Calculated properties

Compound & Space group & Functional & Electron effective mass [m_e] \\
\hline
Al2Ga3InAs6 & Pm, No. 6 & revPBE+D3(BJ) & 0.05 \\
Ga9In2AlN12 & Cm, No. 8 & rev-vdW-DF2 & 0.15 \\